r2SCAN + harmonic transition-state theory predicts that an O vacancy near the HfO₂/SiO₂/Si₀.₇₅Ge₀.₂₅(001) interface (Si₀.₇₅Ge₀.₂₅ strained to Si) (2.6 Å into the amorphous SiO2 from interface 1, the upper (001) face of Si0.75Ge0.25 against SiO2, total charge 0, reaction: among the atoms of Si-Si + HF, a step that breaks F-H and forms Hf-O, O-Hf, Si-H and Si-F) (remark: one path at one site in one model; a more direct path may be much lower; the reactants have a lower arrangement; only H's modes are counted; no tunnelling; not checked against measurements) has a ratio of forward rate constants for H and D, k_f(H)/k_f(D), at 125 °C of 3.7 and a ratio of forward rate constants for H and D, k_f(H)/k_f(D), at 400 °C of 2.3. r2SCAN + harmonic transition-state theory gives a Si dangling bond (backed by two Si and one O) near the interface of SiO2 on Si(001) (model 3) (0.7 Å into the Si from interface 2, total charge -1, reaction: Si-H + H in a bond of the channel → bare Si + H2) (remark: one path at one site in one model; the bonds that change differ from those named; more than one step, with one saddle converged; only H's modes are counted; no tunnelling; the same calculation in HSE06 missed its lab check) a ratio of forward rate constants for H and D, k_f(H)/k_f(D), at 125 °C of 3.3 and a ratio of forward rate constants for H and D, k_f(H)/k_f(D), at 400 °C of 2.1. r2SCAN + harmonic transition-state theory gives HfSiO₄/Si(001) interface with a nearby oxygen vacancy (0.4 Å into the amorphous HfSiO4 from interface 1, the upper (001) face of Si against HfSiO4, total charge +2, reaction: H in the O vacancy + H on a nearby anion → the vacancy + H2) (remark: one path at one site in one model; the reactants have a lower arrangement; only H's modes are counted; no tunnelling; not checked against measurements) a ratio of forward rate constants for H and D, k_f(H)/k_f(D), at 125 °C of 3.8 and a ratio of forward rate constants for H and D, k_f(H)/k_f(D), at 400 °C of 2.3. r2SCAN + harmonic transition-state theory predicts that V_O near the a-SiO₂/a-InGaZnO₄ interface (0.8 Å into the amorphous InGaZnO4 from interface 1, total charge +2, reaction: among the atoms of H in the O vacancy + H on a nearby anion, a step that breaks Zn-O, Zn-O, O-H and Si-H and forms Ga-O, Zn-O, Zn-O, O-H and Si-H) (remark: one path at one site in one model; a more direct path may be much lower; an end point may not be fully relaxed; only one step of a longer route, starting from an intermediate; the reactants have a lower arrangement; only H's modes are counted; no tunnelling; not checked against measurements) has a ratio of forward rate constants for H and D, k_f(H)/k_f(D), at 125 °C of 2.9 and a ratio of forward rate constants for H and D, k_f(H)/k_f(D), at 400 °C of 1.8.